First-principles data

Task: estimate the DD-PBE0 on HSE06 geometries result for substitutional N next to substitutional Be in cubic diamond (carbon) (charge 0, spin 1/2, about Cs symmetry, nucleus: C with 4 C at 1.53 to 1.55 Å, 2.41 Å from the atom with the most spin).
Answer: A_iso(¹³C) 16.8 MHz, dipolar ¹³C hyperfine coupling constant T (A∥ = a_iso + 2T) 4.72 MHz and net unpaired spin inside the atomic Voronoi polyhedron 0.033 electrons

Task: estimate the r2SCAN on HSE06 geometries result for a Si monovacancy next to N replacing C in beta-carborundum (3C polytype, charge -1, spin 1, about C3v symmetry, nucleus: C with 4 Si at 1.87 to 1.91 Å, 2.97 Å from the atom with the most spin, mean of 3 alike) (remark: in a test radical the isotropic part was over 25% off the all-electron value).
Answer: A_iso(¹³C) 6.33 MHz and dipolar ¹³C hyperfine coupling constant T (A∥ = a_iso + 2T) 1.46 MHz